Simulation summary

MoCoGe (molybdenum cobalt germanide) (#62) / r²SCAN / formation energy from the elements -0.1 eV/atom
NbTi2SiC4 (P3m1) / HSE (remark: doubtful: it includes the strain energy of another functional's geometry) / formation energy from the elements -0.1 eV/atom
MoZnInF6 (molybdenum zinc indium fluoride) (#149) / HSE / formation energy from the elements -2.3 eV/atom
Fe3RhCo2 intermetallic (#123) / PET-OMat-S (machine-learned potential) / formation energy from the elements 0.0 eV/atom
VWIrRh5 intermetallic (#38) / RPA@r2SCAN / formation energy from the elements -0.4 eV/atom
PoTl2 (#143) / optB88-vdW (remark: doubtful: it includes the strain energy of another functional's geometry) / formation energy from the elements -0.2 eV/atom
RhTeS2 (R-3m) / HSE (remark: doubtful: it includes the strain energy of another functional's geometry) / formation energy from the elements -0.4 eV/atom
AgPbSeF (P4/nmm) / HSE / formation energy from the elements -1.1 eV/atom
C3N2Zr6 (#12) / DFT-LDA (remark: doubtful: it includes the strain energy of another functional's geometry) / formation energy from the elements -1.4 eV/atom
Ru4NiAl4Ge (ruthenium nickel aluminum germanide) (#8) / GGA-PBEsol / formation energy from the elements -0.6 eV/atom
CaYPt2 (Amm2) / r2SCAN+SOC (remark: doubtful: it includes the strain energy of another functional's geometry) / formation energy from the elements -1.1 eV/atom
Br4C3Cl2Y6 (#2) / DFT-LDA (remark: doubtful: it includes the strain energy of another functional's geometry) / formation energy from the elements -1.7 eV/atom